Computed values

We ran r2SCAN on Y10Ge3Sb3 (0001) (space group P-62m) (outermost layer half a layer of Y, subsurface Y3Ge3 and, on the other side, outermost layer half a layer of Y, subsurface Y3Sb3) and found that its γ_avg is 1.11 J/m2 and its mean surface stress (fxx + fyy)/2 (tension positive) is 0.5 N/m.

We ran r2SCAN on the (101) surface of Zr9Pt11 (space group I4/m) (ending in Pt over Pt and Zr and, on the other side, ending in Pt over Zr and Pt) and found that its γ_avg is 1.68 J/m2 and its mean surface stress (fxx + fyy)/2 (tension positive) is 1.5 N/m.